Calculated properties

compound & symmetry & system & theory & result \\
\hline
CoPt4Al3 & I4/mmm, #139 & - & r²SCAN & formation energy per atom -0.83 eV/atom \\
MgGe2Se5 & C222_1, #20 & - & r2SCAN+rVV10 & formation energy per atom -0.55 eV/atom \\
Mg3Pt3Te4 & Cmmm, #65 & no spin & r²SCAN & cell volume per atom 26.0 Å³ per atom \\
Mn3CuPo4 & P4/nmm & - & r²SCAN & formation energy per atom -0.24 eV/atom \\
Ba2SnO3 & P2_1/c, #14 & - & r2SCAN+rVV10 & formation energy per atom -2.52 eV/atom \\
CaSiO3 & R-3 & (10-10) surface & r²SCAN & surface energy σ 1.22 J m-2 \\
Ti3Si7 & Cmcm, #63 & - & r²SCAN & calculated density 3.94 g/cm³; atomisation energy per atom 5.11 eV/atom; density of states at the Fermi energy 0.237 per eV per atom \\
Co3Si & Cmcm, #63 & (110) surface & GGA-PBEsol & surface energy σ 2.46 J m-2 \\
hexagonal ZnSe & - & light: 520, lifetime: 1, gap: HSE06, bands: semilocal & AMSET (on r2SCAN's bands) & electron drift mobility in the PV cell 458.1 cm²/Vs; μp in the cell 29.1 cm²/Vs \\
Bi2CdS4 & C2/m, #12 & - & r2SCAN+rVV10 & formation energy per atom -0.55 eV/atom \\
Mn2Be & I4/mcm, #140 & - & GGA-PBEsol & theoretical band gap 0.00 eV \\
AuAlWO6 & Pbcm & - & r²SCAN & cell volume per atom 12.8 Å³ per atom \\